Calculated properties

At the harmonic transition-state theory on r2SCAN+rVV10//rev-vdW-DF2 level, the reaction Co(tmeda)Cl2* → Co(tmeda)Cl* + Cl* on Co/Si-terminated CoSi(100) precovered with 10.2 H per nm² (1.56 nm² cell, tmeda: tetramethylethylenediamine) (remark: the same calculation in rev-vdW-DF2 missed its lab check on clean surfaces' barriers; the energy of spin polarization is rev-vdW-DF2's; the slab's lower magnetic state isn't used; may be too fast, as any rise to the separated fragments isn't counted; may be off by tenths of an eV, from the treatment of spin) shows a 200 °C forward rate constant, log10(k/s⁻¹) of 12.0, a 300 °C forward rate constant, log10(k/s⁻¹) of 12.4 and a 400 °C forward rate constant, log10(k/s⁻¹) of 12.7.